O on N's site with added H near the interface of Al2O3 on GaN(0001), Al2O3/GaN interface 1, gallium-polar (0001) orientation of the GaN, 4.1 Å into the GaN by HISS (remark: one site in one model; a metastable level in HSE06; the passivant doesn't stay bonded at the defect; the same calculation in HSE06 missed its lab check) => ε(+1/0) − E_VBM, GaN 1.55 eV
subsurface C_i in NiAl(100) (Al termination), 1.5 carbon atoms per nm², in the most stable of the sites lying 2.15 to 4.3 Å under the surface by BEEF-vdW on rescaled rev-vdW-DF2 geometries (remark: the same calculation in rev-vdW-DF2 missed its lab check on pure metals) => energy referenced to carbon adsorbed on the surface 2.86 eV
non-crystalline In-Zn oxide of metal composition In:Zn = 1:1, In atom (bonded to 5 O and 1 H; to 6 O without the defect; 2.31 Å from the defect) at an O vacancy holding two H (charge +2; as one H on metal and a hydroxyl; the missing O was bonded to 3 In and 1 Zn; nearest metals Zn at 1.8 Å, In at 2.2 Å, In at 2.3 Å, In at 2.8 Å and In at 3.0 Å) by DFT-r2SCAN (remark: such values missed their lab check, which had only other elements; a learned potential made the glass) => ¹¹⁵In C_Q 69 MHz, electric field gradient asymmetry parameter 0.52
beta-Si3N4, C_Si–Ti_Si center, charge -1, spin 1/2, about Cs symmetry, nucleus: Si with 4 N at 1.71 to 1.73 Å, 3.15 Å from the atom with the most spin by DD-PBE0 on HSE06 geometries (remark: the isotropic part lacks core polarization) => isotropic part of the ²⁹Si hyperfine tensor -7.61 MHz, b(²⁹Si) (A∥ = a + 2b) -0.76 MHz
amorphous In-Ga oxide (In:Ga = 1:1), O atom (bonded to 1 In and 2 Ga; 3.83 Å from the defect) at an O vacancy (charge +2; the missing O was bonded to 1 In and 3 Ga; nearest metals Ga at 2.2 Å, Ga at 2.3 Å, Ga at 2.3 Å, In at 2.7 Å and Ga at 3.0 Å) by DFT-r2SCAN (remark: not checked against measurements; a learned potential made the glass; without the cell's charged background, about 0.2 eV higher per unit of positive charge; with the core hole its sign may differ) => O 1s XPS binding energy shift (initial-state approximation) referenced to the mean of all O sites in the defect-free film -0.07 eV, initial-state O 1s core-level shift (CLS) from the same atom's binding energy in the pristine structure 0.19 eV
wurtzite AlN [#186], Ge_Al–Zn_Al center, ground-state structure at each charge state q by DD-r2SCAN (remark: the pair may not be bound; not checked against measurements) => relaxation volume at charge -2, Fermi level at the top of the valence band 13.5 Å3, defect relaxation volume in charge state -2 at E_F = E_CBM -0.6 Å3, slope of defect formation energy vs. (001) biaxial tensile strain, charge state -2, Fermi level at VBM -343 meV/%, minimum ∂E_form/∂ε over orientations, uniaxial tension along [100] with lateral relaxation, charge state -2, Fermi level at E_v -126 meV/%, strain coefficient of the formation energy (tension positive) for uniaxial loading along [100] with free lateral relaxation, most positive over orientations, charge -2, Fermi level at E_V -117 meV/%
(101) surface of α-cristobalite SiO2 with 4.9 Q³ silanols per nm², reaction Si-O-H* + Sn(NMe2)4 → Si-O-Sn(NMe2)3* + HNMe2 (next cycle's ligand exchange; following O-H* + SiCl4 → O-SiCl3* + HCl and then O-SiCl3* + H2O → O-SiCl2(OH)* + HCl and then O-SiCl2(OH)* + H2O → O-SiCl(OH)2* + HCl and then O-SiCl(OH)2* + H2O → O-Si(OH)3* + HCl; the grafted Si is bonded to one O of the surface), 1.63 nm² surface cell by rev-vdW-DF2//r2SCAN+rVV10 (remark: r2SCAN+rVV10 missed its lab check on barriers) => forward barrier from the adsorbed state 0.31 eV, TS energy relative to isolated reactants -1.14 eV, reverse activation barrier E_a,r with respect to the adsorbed products 0.77 eV, overall energy barrier including desorption (largest rise from any state to a subsequent one) 0.76 eV
an extra W atom in amorphous GeSe, charge +6, Fermi level at mid-gap, mean over cells' lowest sites by r2SCAN+rVV10 on r2SCAN geometries (remark: not checked against measurements; a learned potential made the glass) => formation energy in the W-rich limit (bulk W reference) 4.25 eV, E_sol (ref. free W atom) -4.11 eV
H interstitial close to the Ge(001)/HfO2 interface, 0.1 Å into the Ge from interface 2, the lower (001) face of Ge against HfO2, bonded to 1 O at charge +1, bonded to 1 O at charge -1, Fermi level at the VBM of Ge, against H2 molecules by DFT-HSE06 (remark: one site in one model; includes a wider rearrangement of the stack; the H stays a proton, with its electrons on the stack's own atoms; not checked against measurements) => defect formation energy in charge state 0 0.13 eV, defect formation energy in charge state -1 0.52 eV
clean Si(001)-2×1, strained by +1.5% in its plane, neutral In atom on Si's site, 2.44 nm² cell by r2SCAN+rVV10 (remark: this method missed its lab check; a bare dimer is flat rather than buckled in some state; may include the trapping of the dopant's carrier; on this stretched face a flat dimer may be lower) => ΔE(9→top), negative when favorable -1.71 eV, ΔE_seg (L9 → L3, trough site between dimer rows), <0 favourable -0.67 eV, E_seg(9→4), inter-row site, negative = favourable -0.48 eV, energy of the atom in the sixth layer relative to the ninth layer -0.11 eV
CH3 coadsorbed with a pre-existing Cp adlayer (3.0 per nm²) on Al/Sc-terminated Al3Sc(111), 2.03 nm² surface supercell by optB88-vdW//rev-vdW-DF2 (remark: the same calculation in rev-vdW-DF2 missed its lab check on clean surfaces; the surface itself rearranges; may include a further rebuilding of the surface; the clean surface's cell may differ in width) => adsorption energy relative to that on the clean surface (positive = destabilized) 0.13 eV
amorphous InGaZnO_x (In/Ga/Zn molar ratio 1/1/2), O atom (bonded to 1 In, 1 Ga and 1 Zn; 2.68 Å from the defect) at interstitial H (charge -1; as a hydroxyl; nearest metals Zn at 2.4 Å, Zn at 2.5 Å, Zn at 2.6 Å, Zn at 2.7 Å and In at 2.8 Å) by LAK on r2SCAN geometries (remark: such values missed their lab check; a learned potential made the glass; it may ionize in a larger cell; metals trap two of the electrons, and in HSE06 such forms are almost never as stable as charge +1) => ¹⁷O QCC (C_Q) -4.91 MHz